Computed values

DFT-r2SCAN predicts that the recoil ejection of HfF from the surface of amorphous HfO2 slab, bare before O was replaced by 2 F at 2.5 per nm² (kick along the outward surface normal applied to HfF as a unit, bridging ligands included, 3 Hf-O, 3 Hf-F and 1 F-Hf surface bonds, Hf 2.83 Å beneath the topmost atom, 1.19 nm² supercell, T = 0 K) (remark: not checked against measurements; a learned potential made the glass) has a ΔE for removal of neutral HfF to infinity (all atoms frozen) of 21.16 eV.